DFT results

monoclinic Mo10Si5P (C2, No. 5), point defect V_{Si}[0] (next to 8 Mo and 2 P), 32-atom supercell by HSE06 -> DOS within ~0.4 eV of E_F 0.497 states/eV per atom
LaPtCu4 (P-6m2), Co substituting for Pt, 1 in 6 by PBEsol -> DOS within ~0.4 eV of E_F 0.480 states/eV per atom
tetragonal ZrTiNi2Ge4 (P4mm, No. 99), point defect As_{Ge} (site 1 of 3), sublattice concentration 1/16 by PBEsol -> DOS within ~0.4 eV of E_F 0.669 states/eV per atom
trigonal CoPtNiSi6 (P3m1, No. 156), point defect V_{Ni}[0], 36-atom supercell by r2SCAN -> DOS within ~0.4 eV of E_F 0.219 states/eV per atom
orthorhombic V15Mn (Cmmm, No. 65), point defect Fe_{V} (site 1 of 7), sublattice concentration 1/30 by r2SCAN -> DOS within ~0.4 eV of E_F 1.330 states/eV per atom
cubic Ti4Ag4Cu4Al3Ga (P-43m, No. 215) by TM -> DOS within ~0.4 eV of E_F 0.555 states/eV per atom
hexagonal Ca2Zn3Al (P63/mmc, No. 194) by r2SCAN+D4 -> DOS within ~0.4 eV of E_F 0.350 states/eV per atom
NbIr5 (P2/m) by AM05 -> DOS within ~0.4 eV of E_F 0.696 states/eV per atom
rhombohedral CoNiAl6 (R3m, No. 160) by r2SCAN -> DOS within ~0.4 eV of E_F 0.522 states/eV per atom, degree of spin polarisation around E_F -27.58 %, highest spin moment of any atom 1.684 μB
Ir5Rh3 (Cmmm), neutral Rh vacancy (next to 8 Ir and 4 Rh), 32-atom cell by r2SCAN -> DOS within ~0.4 eV of E_F 1.039 states/eV per atom
monoclinic Nb8ReN9 (Cm, No. 8), middle one of the dopant pairs by PBEsol -> DOS within ~0.4 eV of E_F 0.268 states/eV per atom
monoclinic FeCo7Pt8 (C2/m, No. 12) by PBEsol -> DOS within ~0.4 eV of E_F 1.124 states/eV per atom, degree of spin polarisation around E_F -52.64 %, highest spin moment of any atom 2.969 μB
HfZrV4 (F-43m) by HSEsol -> DOS within ~0.4 eV of E_F 1.663 states/eV per atom
monoclinic In3GaS4Te2 (Cm, No. 8) by HSE06 -> DOS within ~0.4 eV of E_F 0.025 states/eV per atom
ScIrCoIn (F-43m) by HSE06 -> DOS within ~0.4 eV of E_F 0.222 states/eV per atom
Nb2V2C3 (R3m), W substituting for Nb (6-fold site), 1 in 8 by HSE06 -> DOS within ~0.4 eV of E_F 0.338 states/eV per atom
Ba5Sr5Mg2 (C2/m), neutral Ba vacancy (next to 4 Ba and 8 Sr), 36-atom cell by PBEsol -> DOS within ~0.4 eV of E_F 1.401 states/eV per atom
W5MoAl2 (P-4m2), neutral Al vacancy, 32-atom cell by HISS -> DOS within ~0.4 eV of E_F 0.277 states/eV per atom
trigonal Ta4Nb2C3 (P3m1, No. 156), point defect N_{C} (site 1 of 3), sublattice concentration 1/12 by MS-B86bl -> DOS within ~0.4 eV of E_F 0.320 states/eV per atom
orthorhombic RuFeSi (Cmcm, No. 63) by PBEsol -> DOS within ~0.4 eV of E_F 0.905 states/eV per atom, degree of spin polarisation around E_F -19.65 %, isotropic shear modulus μ (Hill approximation) 99.69 GPa, Young's modulus (Voigt–Reuss–Hill average) 261.6 GPa, highest spin moment of any atom 1.813 μB, Poisson's ratio from the Hill-averaged bulk and shear moduli 0.312
Nb2Mn3Ge (P63/mmc), Ta substituting for Nb, 1 in 12 by PBEsol -> DOS within ~0.4 eV of E_F 1.062 states/eV per atom, degree of spin polarisation around E_F 46.36 %, cell spin magnetic moment 16.59 μB, highest spin moment of any atom 1.062 μB
Ru2CoAl3 (P4/mmm) by HISS -> DOS within ~0.4 eV of E_F 0.355 states/eV per atom
tetragonal Pt9Cu2Ga (P4/mmm, No. 123) by PBEsol -> DOS within ~0.4 eV of E_F 0.812 states/eV per atom
monoclinic LaTi3O7 (P21/m, No. 11), point defect S_{O} (site 5 of 7), sublattice concentration 1/28 by PBEsol (remark: doubtful: the average over energy may be far from the value at the Fermi level itself, and can even change the other way) -> DOS within ~0.4 eV of E_F 0.294 states/eV per atom